Simulation summary

Formula  Symmetry  System  Functional  Remark  γ_surf [J/m²]
Zr2TaGe6  C222  (001) surface, 20.8 Å film  r2SCAN  -  1.6
Al3 Cu7  C2/m  (100) surface, thickness t = 12.8 Å  EAM (force field)  -  1.4
Ni2 Pt1  Cmcm  (010) surface, thickness t = 11.0 Å  MEAM (force field)  -  2.3
ordered LaGa0.5Al2.5  Amm2  (010) surface, thickness t = 9.9 Å  HSEsol+SOC  doubtful: it includes the strain energy of another functional's geometry  1.3
F1 La1 S1  P-6m2  (11-20) surface, thickness t = 12.3 Å  vdW-DF-cx  doubtful: it includes the strain energy of another functional's geometry  1.0
Cu2 Pd1 Sc2  P4/mbm  (101) surface, thickness t = 12.3 Å  r2SCAN  -  1.4
Nb1 Rh1  P2_1/m  (010) surface, thickness t = 11.4 Å  r2SCAN  -  2.4
Ge4S2SeTe  R3m  (11-20) surface, 5.9 Å film  r2SCAN  -  0.3
Sr2AgGa  P4/mmm  (110) surface, 5.4 Å film  AM05  doubtful: it includes the strain energy of another functional's geometry  0.6
As1 Bi1 K6  P-6m2  (11-20) surface, thickness t = 14.9 Å  PET-OMat-S (machine-learned potential)  -  0.2
YSeF  P4/nmm  (101) surface, 10.1 Å film  HSEsol  doubtful: it includes the strain energy of another functional's geometry  0.9
beta-NaFeO2-type LiInS2  -  (100) surface, thickness t = 13.8 Å  PET-OMat-S (machine-learned potential)  -  0.5
Cu1 K2 O2  I4/mmm  (100) surface, thickness t = 7.7 Å  r2SCAN  -  0.4
Ge2 Mn1 Pd1 Sr1  I-4m2  (100) surface, thickness t = 6.4 Å  HISS  doubtful: it includes the strain energy of another functional's geometry  1.1
Ga3P2As  C2/m  (001) surface, 10.0 Å film  HSE06  doubtful: it includes the strain energy of another functional's geometry  1.1
ScAuSn  P63mc  (10-10) surface, 7.8 Å film  r²SCAN+D3(BJ)-ATM  -  1.6
In2 Sn1  C2/m  (001) surface, thickness t = 19.5 Å  r2SCAN  -  0.3
Sc2SnN  P63/mmc  (11-20) surface, 8.2 Å film  PBEsol  -  1.6
Ge6 Ta2 Ti1  C222  (001) surface, thickness t = 20.2 Å  r2SCAN  -  2.0
Al2 Ca1 Cu2  I4/mmm  (100) surface, thickness t = 4.1 Å  LDA  doubtful: it includes the strain energy of another functional's geometry  1.4
Mg1 S2 Sc1  R-3m  (11-20) surface, thickness t = 10.8 Å  r2SCAN  -  1.1
Co7 Cu1  Imm2  (100) surface, thickness t = 4.9 Å  LDA  doubtful: it includes the strain energy of another functional's geometry  3.5
Ag3 Al2 Ga1  Pmmn  (010) surface, thickness t = 17.5 Å  HSE06  doubtful: it includes the strain energy of another functional's geometry  0.9
F6 Ge1 Li2  P4_2/mnm  (101) surface, thickness t = 8.1 Å  HSE06  -  0.2